Computed values

We ran PBEsol on hexagonal intermetallic HfCu2(10-11) surface (#191) (thickness t = 15.6 Å) and found that its surface formation energy is 1.9 J m⁻².